{"formula": "intermetallic W₅Ag", "sg": "Cmmm", "xc": "WC", "remark": "doubtful: it includes the strain energy of another functional's geometry", "formation energy [eV per atom]": 0.44}
{"formula": "La8RhGe5", "sg": "I-4", "case": "neutral Rh-on-La antisite (9-fold site), 28-atom cell", "xc": "HSE", "density of states within about 0.4 eV of the Fermi level [states/eV per atom]": 0.428}
{"formula": "Ag₈SF₆", "sg": "R3̄", "xc": "r²SCAN", "theoretical widest gap near the Fermi level [eV]": 0.316, "theoretical gap between filled and empty levels [eV]": 0.316}
{"formula": "Cs2Rb2Na8As3P", "sg": "Fmm2", "xc": "SevenNet-0 (machine-learned potential)", "remark": "doubtful: it relaxed to a cell whose proportions differ from the given one's by over 8%", "volume [Å³ per atom]": 34.1}